Simulation summary

Gd<sub>2</sub>HgS<sub>4</sub> (Fd-3m, #227), gap: HSE06, wavelength: 589, thickness: 500 / an independent-particle absorption spectrum (r2SCAN, shifted to HSE06's gap) / computed absorption onset relative to the band gap: 0.05 eV / refractive index n (λ = 589 nm): 2.72 / birefringence at 589 nm: 0.003